At the DFT-HSE06 level, a pair made of a substitutional niobium impurity at the hafnium site and a substitutional indium impurity at the hafnium site in monoclinic HfO2 (P21/c) (charge +1, spin 1/2, about C1 symmetry, nucleus: Hf with 7 O at 2.04 to 2.20 Å, 2.14 Å from the atom with the most spin) (remark: the isotropic part lacks core polarization) shows a principal ¹⁷⁷Hf hyperfine value (smallest in size) of -17.2 MHz, a principal ¹⁷⁷Hf hyperfine value (middle in size) of -18.4 MHz and a principal ¹⁷⁷Hf hyperfine value (largest in size) of -20.1 MHz.